First-principles data

At the GGA-PBEsol level, In3P2As (P-4m2) shows a formation energy from the elements of -0.20 eV atom⁻¹.

At the GGA-PBEsol level, ScLaAl2Si2 (P-3m1) shows a formation energy from the elements of -0.58 eV atom⁻¹.

According to SOGGA11, In2GaAsSb2 (P-4m2) has a formation energy from the elements of -0.02 eV atom⁻¹.

According to MS-PBEl, LaIrSb (I41md) has a formation energy from the elements of -0.85 eV atom⁻¹.

According to HSE, LaBiCu2O2Te2 (P4mm) has a formation energy from the elements of -1.32 eV atom⁻¹.

At the GGA-PBEsol level, FrLi3S2 (P-3m1) shows a formation energy from the elements of -0.98 eV atom⁻¹.

At the r2SCAN+D3(BJ) level, Bi2S2Se (R-3m) shows a formation energy from the elements of -0.45 eV atom⁻¹.

At the r²SCAN level, Tl2MgSiS4 (I-42m) shows a formation energy from the elements of -0.93 eV atom⁻¹.

According to RPA@PBEsol, MoFeIr2 (I-4m2) (remark: doubtful: it includes the strain energy of another functional's geometry) has a formation energy from the elements of -0.13 eV atom⁻¹.

At the OFR2 level, Zr2InN (P63/mmc) shows a formation energy from the elements of -1.25 eV atom⁻¹.

According to r²SCAN, NbVPd2 (P4/mmm) has a formation energy from the elements of -0.24 eV atom⁻¹.

According to HSE, La2Al2Se3S (Pm) has a formation energy from the elements of -1.53 eV atom⁻¹.